First-principles data

When SrWO4 (I41/a) is measured, the refractive index is 1.8618 (at 589 nm, in the basal plane). We ran r²SCAN on scheelite strontium tungsten oxide [I4_1/a] and found that its clamped-ion dielectric permittivity ε(∞) is 3.34, its ionic part of the relative permittivity is 5.32, its n is 1.83, its birefringence is 0.009, its normal-incidence reflectivity from ε∞ is 0.086 and its αe is 9.21 Å³ per formula unit.
When K1 Li3 O4 Pb1 [P-1] is calculated with HSE06, the clamped-ion dielectric permittivity ε(∞) is 3.39, the n is 1.84, the birefringence is 0.076, the normal-incidence reflectivity from ε∞ is 0.088 and the αe is 11.7 Å³ per formula unit.